First-principles data

We ran r²SCAN on r²SCAN+rVV10 geometries on a surface Mo atom (bonded to H and 10 Mo, and to C and Co of the adsorbate; 0.1 Å above the adsorbate-free surface's top heavy atom) beside intact adsorbed CoCp2 on clean Mo(110) surface (surface coverage 0.89 nm⁻²) (remark: partly dissociated, with a bond stretched by over 18%) and found that its atoms-in-molecules (AIM) charge on Mo in the ground state is 0.22 e and its atoms-in-molecules (AIM) charge on Mo with the core vacancy present and its charge counted is -0.23 e.